Calculated properties

orthorhombic CrNiRb₂S₄ in No. 70 by r2SCAN+rVV10 -> valence-band effective DOS at 300 K 9.9e+19 per cm³, spacing between the uppermost valence band and the next one of like spin 0.00 eV, separation of the valence-band edges of the two spin channels 0.16 eV